Simulation summary

- gas-phase dissociative ionization e⁻ + GeMe3(NHMe) → GeMe3⁺ + NHMe + 2 e⁻: r²SCAN-D4//ωB97X-D3(BJ) (remark: not checked against measurements) Eth (thermochemical, 0 K) 9.57 eV
- hydroxyl-covered monoclinic HfO2(-111) with OH densities of 2.3 nm⁻² (terminal) and 2.3 nm⁻² (bridging), O atom (in ClHHfO; bonded to H and Hf, and to Hf of the surface) of the adsorbed product of the step (O)2HfCl2* + H2O → (O)2HfCl(OH)* + HCl (earlier: HfCl4 binds at O-H and loses Cl as HCl, then the grafted group loses Cl as HCl to another O-H), coverage 0.76 per nm²: PBEsol ΔSCF on r²SCAN+rVV10 geometries (remark: its lab check passed, but had no case like this; the product may have lower forms) O 1s BE (vs. E_vac of the adsorbate-free surface, one-point calibration to experiment) 537.39 eV, oxygen 1s core-electron binding energy shift (ΔCEBE) from the same level in the substrate 2.04 eV